Simulation summary

Calculations on the Cd$_\text{Co}$ defect in full-Heusler Co$_{2}$FeAl (1 out of 16) with MGGAC yield an average DOS within approximately ±0.4 eV of the Fermi level of 0.255 states/eV per atom, a spin polarisation of the electronic states near the Fermi level of 30.44 %, a total magnetization of the cell of 42.96 μ_B and a maximum local spin moment of 3.037 μ_B.
With DFT (PBEsol), we obtain for Hf$_{3}$Zr$_{3}$FeSe$_{2}$ in P31m an average DOS within approximately ±0.4 eV of the Fermi level of 0.709 states/eV per atom.
Calculations on Ru$_{3}$PtAl$_{4}$ in Pmmm with r2SCAN+SOC yield an average DOS within approximately ±0.4 eV of the Fermi level of 0.499 states/eV per atom.
With DFT (PBEsol), we obtain for the Nb$_\text{Hf}$ defect (6-fold site) in Hf$_{3}$Si$_{2}$ in P4/mbm (2.78% Nb doping) an average DOS within approximately ±0.4 eV of the Fermi level of 0.629 states/eV per atom.
With DFT (r2SCAN), we obtain for Ba$_{2}$Bi$_{5}$As in Cm an average DOS within approximately ±0.4 eV of the Fermi level of 0.250 states/eV per atom and a BaAs$_{3}$–BaBi$_{3}$ mixing energy (C2/m endmembers as reference) of 33.67 meV atom⁻¹.
Calculations on the Pt$_\text{Pd}$ defect in Mg$_{5}$Pd in P31m (1 out of 12) with hybrid DFT (HSE06) yield an average DOS within approximately ±0.4 eV of the Fermi level of 0.331 states/eV per atom.
With r2SCAN+SOC, we obtain for Mg$_{2}$Au$_{4}$AgZn in P4/mmm an average DOS within approximately ±0.4 eV of the Fermi level of 0.266 states/eV per atom.
With SOGGA11, we obtain for RuCoNi in I4mm an average DOS within approximately ±0.4 eV of the Fermi level of 1.539 states/eV per atom, a spin polarisation of the electronic states near the Fermi level of -5.11 % and a maximum local spin moment of 0.589 μ_B.